Calculated properties

gas-phase protolysis Si(CH3)3(N(CH3)2) + HCl → SiCl(CH3)2(N(CH3)2) + CH4 by PBE0-D3(BJ)//ωB97X-D3(BJ) (remark: the same calculation in ωB97M-V missed its lab check on activation energies) → activation enthalpy at 298 K (from separated reactants, singlet path) 110.8 kJ/mol